Formula	Symmetry	Method	Shear modulus [GPa]	Young's modulus [GPa]
Ti3Se4	P6_3/m	r2SCAN	41	99